Simulation summary

Formula & Symmetry & Functional & Result \\
\hline
ScTi4N5 & Immm & r2SCAN, Reuss's bound at 300 K & Reuss bulk modulus at 300 K by r2SCAN 264.9 GPa \\
CaPb$_{2}$RuO$_{6}$ & R-3 & r2SCAN meta-GGA & largest atomic moment 1.20 μB; magnetisation 0.17 T; size of the spin polarisation at Fermi level 100 %; lead of parallel spins over the best other order 16 meV per magnetic atom \\